{"formula": "4H-SiC(112̄0)/SiO₂ interface structure", "case": "interstitial C (charge +1; spin moment 1 μB; 7.3 Å into the 4H-SiC from the interface; nearest its centre are C at 0.0 Å, C at 1.3 Å and Si at 1.8 Å) in a stack", "xc": "PBEsol on HSE06 geometries", "remark": "atoms' shifts narrowly missed their lab check; one small model of the interface", "initial-state contribution to the defect-induced C 1s binding-energy shift of an atom 1.3 Å from the defect's center [eV]": 1.23, "initial-state ΔBE(Si 2p) due to the defect (avg. of 2 atoms, 1.8 Å from defect center) [eV]": 0.47, "initial-state ΔBE(Si 2p) due to the defect (avg. of 2 atoms, 2.6 Å from defect center) [eV]": 0.45, "initial-state ΔBE(C 1s) due to the defect (avg. of 2 atoms, 2.7 Å from defect center) [eV]": 0.49, "initial-state contribution to the defect-induced Si 2p binding-energy shift of an atom 2.8 Å from the defect's center [eV]": 0.61, "initial-state ΔBE(C 1s) due to the defect (avg. of 2 atoms, 2.8 Å from defect center) [eV]": 0.31}